DFT results

r²SCAN predicts that Zr4RuOs3Fe4Sn4 in P-43m has a volume per atom of 16.0 A^3/atom.
HSE predicts that Bi9 Ca1 La2 in P4/mmm has a near-Fermi-level density of states (DOS, window half-width ≈ 0.4 eV) of 0.476 states/eV per atom.